Computed values

Compound  Symmetry  System  Functional  Mean density of states in a window of roughly ±0.4 eV centred on E_F [states/eV per atom]
Zr₂MoRh  P4/mmm, #123  point defect Pb_Mo, site fraction 1/8  r2SCAN+SOC  0.758
SrRu₂GeP  I4mm, #107  point defect Ca_Sr, Ca doping level: 11.1%  r2SCAN  0.431
Ru₂Al₃  I4/mmm, #139  -  r2SCAN-L  0.324
TiNbO₄  Cm, #8  neutral point defect V_Nb (site 2 of 3), 36-atom host supercell  LDA  0.334
Pd₃Se  P1, #1  neutral point defect V_Pd (9-fold site), 32-atom host supercell  HSE06  0.325
TiIrGe  Pnma, #62  -  r2SCAN+D3(BJ)  0.642
CdPtRh₂O₆  Cmmm, #65  neutral point defect V_Rh, 30-atom host supercell  PBEsol  0.688
Zr₂PdAl  P4/mmm, #123  point defect Hf_Zr, site fraction 1/16  r2SCAN+rVV10  0.707